DFT results

crystal	case	theory	remark	length of the new Ti-O bond in the product [Å]
α-cristobalite SiO₂(101) slab with 4.9 single Si–OH groups per square nanometer of surface	reaction La-O-H* + Ti(OMe)4 → La-O-Ti(OMe)3* + MeOH (next cycle's ligand exchange; following O-H* + LaCp3 → O-La(C5H5)2* + CpH and then O-La(C5H5)2* + H2O → O-La(C5H5)(OH)* + CpH and then O-La(C5H5)(OH)* + H2O → O-La(OH)2* + CpH; the grafted La is bonded to two O and two OH of the surface), 1.63 nm² cell	r2SCAN+rVV10	the starting surface has a lower form	1.71